Computed values

crystal & space group & case & functional & remark & result \\
\hline
α-cristobalite SiO₂(101) surface with 4.9 single silanol groups per nm² & - & B atom (in BClHO; bonded to O and Cl, and to O of the surface) of the adsorbed product of the step O-BCl2* + H2O → O-BCl(OH)* + HCl (earlier: BCl3 binds at O-H and loses Cl as HCl), adsorption density 0.61 nm⁻² & PBEsol ΔSCF on r2SCAN+rVV10 geometries & not checked against measurements; the product may have lower forms & B 1s binding energy shift relative to B bonded to 3 Cl in gas-phase BCl₃ -1.01 eV \\
h-BN & P63/mmc & vacancy of B next to a vacancy of N, at the measured lattice, charge 0, atom: B with 3 N at 1.45 to 1.54 Å, 2.1 Å from the defect & HSE06 ΔSCF on r2SCAN geometries & such values missed their lab check, which had only other elements & B 1s core-electron binding energy shift (ΔCEBE) relative to the pristine lattice 0.94 eV \\
wurtzite gallium nitride & - & B_{Ga}–Mg_{Ga} center, charge -1, atom: B with 4 N at 1.59 to 1.70 Å, part of the defect & r2SCAN ΔSCF & such values missed their lab check, which had only other elements & B 1s core-level binding energy shift relative to substitutional B on the Ga site in charge state 0 -0.50 eV; B 1s BE shift due to initial-state effects, relative to the B-on-Ga defect at q = 0 -0.52 eV; core-hole screening contribution to the B 1s binding-energy shift with respect to substitutional B_Ga with charge 0 0.02 eV \\
4H-SiC & P63mc & B on C's site next to a vacancy of C, 4H polytype, charge +1, on the C site with 4 Si at 1.89 Å, atom: B with 4 Si at 1.87 to 1.95 Å, part of the defect & r2SCAN ΔSCF & such values missed their lab check, which had only other elements & B 1s core-level binding energy shift relative to substitutional B on the Si site in charge state -1 -2.83 eV; B 1s BE shift due to initial-state effects, relative to the B-on-Si defect at q = -1 -2.49 eV; core-hole screening contribution to the B 1s binding-energy shift with respect to substitutional B_Si with charge -1 -0.34 eV \\
clean NiAl(110) slab & - & B atom (bonded to 3 H, and to 2 Ni and Al of the surface) of intact adsorbed BH3, adsorption density 1.08 nm⁻² & RPBE ΔSCF on r2SCAN+rVV10 geometries & not checked against measurements & ΔBE(B 1s) vs. B bonded to 3 H in gas-phase BH₃, after adding the work function Φ of the adsorbate-free surface -5.16 eV \\
zinc-blende gallium arsenide & F4̄3m & B_{Ga}–O_{As} center, charge +1, atom: B with 1 O at 1.32 Å and 2 As at 2.15 Å, part of the defect & r2SCAN ΔSCF & such values missed their lab check, which had only other elements; one k-point can split like atoms by about 0.3 eV & B 1s core-level binding energy shift relative to substitutional B on the Ga site in charge state 0 0.89 eV; B 1s BE shift due to initial-state effects, relative to the B-on-Ga defect at q = 0 0.20 eV; core-hole screening contribution to the B 1s binding-energy shift with respect to substitutional B_Ga with charge 0 0.69 eV \\
uncovered (111) face of copper & - & B atom (bonded to 3 Cl, and to 3 Cu of the surface) of intact adsorbed BCl3, adsorption density 1.14 nm⁻² & PBEsol ΔSCF on r2SCAN+rVV10 geometries & not checked against measurements & ΔBE(B 1s) vs. B bonded to 3 Cl in gas-phase BCl₃, after adding the work function Φ of the adsorbate-free surface -3.34 eV \\
cubic BAs & F-43m & interstitial H, charge -1, atom: B with 1 H at 1.20 Å and 3 As at 2.02 Å, 1.2 Å from the defect & PBEsol ΔSCF on r2SCAN geometries & such values missed their lab check, which had only other elements & B 1s core-electron binding energy shift (ΔCEBE) relative to the pristine lattice -1.25 eV \\
uncovered (110) face of tungsten & - & B atom (in BH3; bonded to 3 H, and to 3 W of the surface) of reacted B2H6 (split into BH3 (on W), BH2 (on W) and H (on W)), adsorption density 0.88 nm⁻² & RPBE ΔSCF on r2SCAN+rVV10 geometries & not checked against measurements; other products may be lower & B 1s CLS (reference: B bonded to 4 H and B in B₂H₆ gas, adsorbate-free surface WF added) -3.17 eV \\
amorphous Al2O3 with 7.2 OH per nm² & - & B atom (bonded to 3 H, and to O of the surface) of intact adsorbed BH3, coverage 0.90 per nm² & HSE06 ΔSCF on r2SCAN+rVV10 geometries & not checked against measurements; one small patch, and a learned potential made the glass; the surface is metastable, as it has a lower form; a bond of the surface opens & B 1s binding energy shift relative to B bonded to 3 H in gas-phase BH₃ -3.97 eV \\
uncovered (110) face of molybdenum & - & B atom (in B2H5; bonded to 3 H and B, and to 3 Mo of the surface) of reacted B2H6 (split into B2H5 (on Mo) and H (on Mo)), adsorption density 0.89 nm⁻² & r2SCAN ΔSCF on r2SCAN+rVV10 geometries & not checked against measurements; other products may be lower & B 1s CLS (reference: B bonded to 4 H and B in B₂H₆ gas, adsorbate-free surface WF added) -3.10 eV; initial-state term of ΔE_B(B 1s) relative to B bonded to 4 H and B in gaseous B₂H₆ (adsorbate-free work function φ added to the surface E_B) 0.66 eV; final-state part of ΔBE(B 1s) vs. B bonded to 4 H and B in B₂H₆(g) (work function Φ of the adsorbate-free surface added) -3.76 eV \\
(0001)-oriented β-Si₃N₄ with surface concentrations of 6.0 × 10¹⁴ NH₂/cm² and 6.0 × 10¹⁴ NH/cm² & - & B atom (bonded to 3 Cl, and to N of the surface) of intact adsorbed BCl3, adsorption density 0.67 nm⁻² & r2SCAN ΔSCF on r2SCAN+rVV10 geometries & not checked against measurements & B 1s binding energy shift relative to B bonded to 3 Cl in gas-phase BCl₃ -3.41 eV; initial-state component of the B 1s binding energy shift with respect to B coordinated by 3 Cl atoms in gaseous BCl₃ -2.10 eV; core-hole screening part of the B 1s CLS relative to B coordinated to 3 Cl in an isolated BCl₃ molecule -1.31 eV \\
bare Rh(111) & - & B atom (bonded to 3 H, and to 3 Rh of the surface) of intact adsorbed BH3, coverage 1.01 per nm² & RPBE ΔSCF on r2SCAN+rVV10 geometries & not checked against measurements & ΔBE(B 1s) vs. B bonded to 3 H in gas-phase BH₃, after adding the work function Φ of the adsorbate-free surface -4.06 eV \\
uncovered, distorted (100) face of TaN in its cubic phase & - & B atom (in B2H6; bonded to 3 H, and to N and Ta of the surface) of reacted B2H6 (rearranged), adsorption density 0.65 nm⁻² & RPBE ΔSCF on r2SCAN+rVV10 geometries & not checked against measurements; the thin slab distorts; the surface is metastable, as it has a lower form; the slab is probably too thin, so it may be 0.4 eV off; other products may be lower & B 1s CLS (reference: B bonded to 4 H and B in B₂H₆ gas, adsorbate-free surface WF added) -2.94 eV \\
Ru(0001), with a quarter layer of O in hcp hollows (2×2) & - & B atom (bonded to 3 Cl, and to Ru of the surface) of intact adsorbed BCl3, coverage 0.99 per nm² & r2SCAN ΔSCF on r2SCAN+rVV10 geometries & not checked against measurements; at best metastable, as a reacted form is lower & ΔBE(B 1s) vs. B bonded to 3 Cl in gas-phase BCl₃, after adding the work function Φ of the adsorbate-free surface -3.86 eV; initial-state contribution to ΔCEBE(B 1s) w.r.t. B bonded to 3 Cl in an isolated BCl₃ molecule, with the work function φ of the adsorbate-free slab added -0.63 eV; relaxation contribution to the B 1s chemical shift relative to B bonded to 3 Cl in the free BCl₃ molecule, after addition of the adsorbate-free substrate's work function -3.23 eV \\
amorphous HfO₂ with 6.7 OH groups/nm² & - & B atom (bonded to 3 F, and to O of the surface) of intact adsorbed BF3, adsorption density 0.84 nm⁻² & r2SCAN ΔSCF on r2SCAN+rVV10 geometries & not checked against measurements; one small patch, and a learned potential made the glass; a bond of the surface opens & B 1s binding energy shift relative to B bonded to 3 F in gas-phase BF₃ -4.28 eV; initial-state component of the B 1s binding energy shift with respect to B coordinated by 3 F atoms in gaseous BF₃ -1.76 eV; core-hole screening part of the B 1s CLS relative to B coordinated to 3 F in an isolated BF₃ molecule -2.52 eV \\